DFT results

orthorhombic AgCuS (silver copper sulfide) in Cmcm, Mn$_{\mathrm{Cu}}$ center, biaxial ε$_{∥}$ = +1.5% on (001), doping level 1/8 / DFT-PBE / net spin magnetic moment per cell 4 μB / max. atomic spin moment m$_{s}$ 3.659 μB
chalcopyrite silver gallium sulfide, As$_{\mathrm{S}}$ center, sublattice concentration 1/16 / r2SCAN+D4 / net spin magnetic moment per cell 1 μB / max. atomic spin moment m$_{s}$ 0.228 μB
Sb$_{4}$S$_{3}$Te$_{3}$, Cl$_{\mathrm{S}}$ center (5-fold site) in a sheet, sublattice concentration 1/6 / DFT-PBEsol (remark: doubtful) / net spin magnetic moment per cell 0.286 μB / max. atomic spin moment m$_{s}$ 0.034 μB
trigonal Zn$_{6}$SeTe$_{5}$ in P3m1, Sb$_{\mathrm{Te}}$ center (site 4 of 5), with 6.67% antimony / DFT-PBEsol (remark: doubtful) / net spin magnetic moment per cell 0.495 μB / max. atomic spin moment m$_{s}$ 0.064 μB